Simulation summary

According to transition-state theory on r2SCAN+rVV10 (no better than guessing on published processes), the initial uptake of bis(ethylcyclopentadienyl)ruthenium after the inhibitor acetylacetone (enol) (100 Pa; a full layer wherever it stays) on bare Ru(0001) as against amorphous TiO₂ with 4.1 × 10¹⁴ OH/cm² (10 Pa precursor partial pressure) (remark: this method missed its lab check on sticking probabilities; first steps on ideal surfaces, not a film's selectivity; one patch of a glass that a learned potential made; this approach missed its lab check on selectivity; uptake on Ru(0001) is rough) has a log10[uptake rate on Ru(0001) / uptake rate on TiO₂] at 150 °C of 27.7.